Computed values

Task: estimate the MACE-MPA-0 (machine-learned potential) result for ordered Ag₅AuIn₁.₅Ga₀.₅ [Pmmm, orthorhombic].
Answer: Voigt–Reuss–Hill shear modulus 18.05 GPa, Young's modulus E in the Hill approximation 50.23 GPa, Poisson's ratio from the Hill-averaged bulk and shear moduli 0.392, longitudinal wave velocity of the polycrystalline aggregate 3.104 km/s, transverse sound velocity v_t of the polycrystalline aggregate 1.311 km/s and θ_D from elastic constants 166.4 K

Task: estimate the PET-OMAD-S (machine-learned potential) result for Al6MoO12 [R-3].
Answer: Voigt–Reuss–Hill shear modulus 116.9 GPa, Young's modulus E in the Hill approximation 298.4 GPa, elastic stiffness coefficient c11 372.9 GPa, elastic stiffness coefficient c12 132.2 GPa, elastic stiffness coefficient c13 159.9 GPa and elastic stiffness coefficient c33 352.8 GPa